Simulation summary

a-InGaZnO (In:Ga:Zn = 2:1:1), O atom (neighbours Ga at 1.94 Å (which has 5 O), Zn at 1.98 Å (4 O), In at 2.29 Å (5 O), In at 2.33 Å (5 O); 2.51 Å from the defect) at an O vacancy holding one H (charge +1; as H on metal; the missing O was bonded to 1 In, 1 Ga and 1 Zn; nearest metals Ga at 1.7 Å, Zn at 2.1 Å, In at 2.1 Å, In at 3.6 Å and In at 3.8 Å); LAK on r2SCAN geometries (remark: such values missed their lab check; a learned potential made the glass); C_Q(¹⁷O): -3.17 MHz; quadrupolar asymmetry: 0.64
splitting of CH2CH* into CH2* + CH* on the mixed aluminum/cobalt-terminated CoAl(110) surface; optB88-vdW//rev-vdW-DF2 (remark: not checked against measurements); Δ_rE for separately adsorbed species: 0.26 eV